Compound; Symmetry; System; Functional; Lowest optical phonon at the zone centre (negative if imaginary) [cm⁻¹]
Pb4SiGe3; P3m1; -; r2SCAN; 24.82
RuPtAl2; Pmmm; -; HSE06; 110.1
monoclinic Ga₄TeSeS₂; #8; -1% biaxial strain in the (100) plane; PET-OMAD-S+D3(BJ) (machine-learned potential); 49.49
monoclinic Cd₂PbO₄; #12; -; PBEsol; 53.95